{"compound": "the second transition state in the aqueous cleavage of the Ge-H bond of GeH(SiH3)F-H (a cluster model of SiGe) by HF2⁻", "system": "3 further explicit waters, etchant at 1 mol/L, associative path; at this point: Ge-H breaks and H transfer", "method": "ωB97M-V/SMD//B3LYP-D4", "Ge-H Wiberg bond order (bond to the leaving group)": 0.30, "IAO charge on the central Ge atom [e]": 0.98, "IAO charge on the leaving H [e]": -0.25}
{"compound": "first transition state in the aqueous cleavage of the Ge-H bond of Ge(GeH3)(OH)2-H (a cluster model of germanium) by water", "system": "3 further explicit waters, in pure water, associative path; at this point: Ge-O forms and 2 H transfers", "method": "ωB97M-V/SMD//B3LYP-D4", "Ge-H Wiberg bond order (bond to the leaving group)": 0.89, "IAO charge on the central Ge atom [e]": 1.04, "IAO charge on the leaving H [e]": -0.13, "Wiberg bond index of the forming Ge–O bond": 0.43}